First-principles data

r2SCAN on HSE06 geometries gives a pair made of a S-for-N substitution and a C-for-N substitution in w-AlN (charge +1, spin 1/2, about Cs symmetry, nucleus: N with 4 Al at 1.87 to 1.90 Å, 3.07 Å from the atom with the most spin, mean of 2 alike) (remark: in a test radical the isotropic part was over 25% off the all-electron value) an isotropic part of the nitrogen-14 hyperfine tensor of 6.12 MHz and an axial part b of the ¹⁴N hyperfine interaction (A∥ = a_iso + 2b) of 2.49 MHz.